Calculated properties

* FeNiRh₄Zr₂ [Cmmm]: DFT-PBEsol E_form -0.57 eV/atom
* AlMg₂Pt [P6₃/mmc]: OFR2 E_form -0.71 eV/atom